| Crystal | Case | Method | Remark | Result |
|---|---|---|---|---|
| Si(100)-(2×1):F with one F on each dimer atom | etch step (*Si)2SiF2 + HF(g) → (*Si)SiF3 + *SiH (HF breaking the Si-Si back bond; once the site has reacted with 1 F2), simulation cell with a 1.18 nm² cross-section parallel to the surface | ωB97M-V//r2SCAN+rVV10 | r2SCAN+rVV10 missed its lab check on barriers | energy barrier from the adsorbed state 1.64 eV; relative energy of the transition state, with the separated reactants as zero 1.29 eV; energy barrier for the back reaction 2.64 eV; Ea,overall (largest rise from any state to a later one) 1.64 eV |
| gaseous CrO⁺ | quartet, cation of: chromium monoxide | ωB97X-D3(BJ) | - | Cr–O interatomic distance 1.554 Å |